Simulation summary

When tricarbonyl(trimethylenemethane)ruthenium adsorbed on a full inhibitor layer of acetic acid (bound by AcOH + OH* → C2H3O2* + H2O; 3.4 per nm²), less one molecule per cell, on a-SiO2 slab with 4.1 surface OH per nm² (simulation cell cross-section 1.45 nm²) is calculated with transition-state theory on HSE06-D3(BJ)//r²SCAN+rVV10 (remark: not checked against measurements; one patch of a glass that a learned potential made; the slab has a lower form; with estimated vibrations), the Arrhenius activation energy E_a,des for desorption of the intact molecule, T = 250 °C is 0.54 eV, the base-10 logarithm of the rate constant for desorption of the intact molecule in s⁻¹ at 150 °C is 11.1 and the base-10 logarithm of the rate constant for desorption of the intact molecule in s⁻¹ at 250 °C is 12.4.
We ran transition-state theory on optB88-vdW//r²SCAN+rVV10 on bis(cyclopentadienyl)dimethylhafnium adsorbed on a full inhibitor layer of pyridine (bound by pyridine → pyridine*; 2.5 per nm²) on clean Ru(0001) surface (simulation cell cross-section 1.57 nm²) (remark: not checked against measurements; with estimated vibrations) and found that its Arrhenius activation energy E_a,des for desorption of the intact molecule, T = 250 °C is 0.78 eV, its base-10 logarithm of the rate constant for desorption of the intact molecule in s⁻¹ at 150 °C is 8.5, its base-10 logarithm of the rate constant for desorption of the intact molecule in s⁻¹ at 250 °C is 10.3 and its base-10 logarithm of the rate constant for desorption of the intact molecule in s⁻¹ at 350 °C is 11.5.